First-principles data

Within SevenNet-0+D3(BJ) (machine-learned potential), MgZnTe2 (space group Pmn21) is found to have a formation energy per atom of -0.60 eV atom⁻¹.
alpha-MoCl3 was studied in rVV10, where its magnetic moment equals 0.00 μB/atom.